Calculated properties

We ran PBEsol on LaY$_{2}$Co$_{2}$B$_{2}$O$_{3}$ (space group I4/mmm, no. 139) and found that its density of states within about 0.2 eV of the Fermi energy is 0.358 states/eV per atom.